Computed values

Calculations on an O vacancy with added NH near the interface of amorphous SiO2 on amorphous InGaZnO4 (0.7 Å into the amorphous InGaZnO4 from interface 2) with HISS (remark: one site in one model; the passivant doesn't stay bonded at the defect; not checked against measurements) yield an E_bind (>0 = bound) relative to free NH•, charge +1 before and after of 4.09 eV.